monoclinic Ca2CdRbCsO4 in Cm / r2SCAN / average Ca-site bond length (4 nearest neighbors) 2.255 Å
monoclinic CaTlNaS2 in C2/m / r2SCAN / average Ca-site bond length (4 nearest neighbors) 2.845 Å
CaZrSi2O7 in C2 / r2SCAN / average Ca-site bond length (4 nearest neighbors) 2.282 Å
monoclinic Zn3Ca2Se3TeS in Cm / HSE06 / average Ca-site bond length (4 nearest neighbors) 2.923 Å